Computed values

rev-vdW-DF2 gives CH3CH2I adsorbed on Ru(0001) precovered with trimethylenemethane at 2.9 per nm² (1.02 nm² cell, tmm: trimethylenemethane) (remark: this method missed its lab check on clean surfaces) an adsorption energy (negative if bound) of -0.36 eV.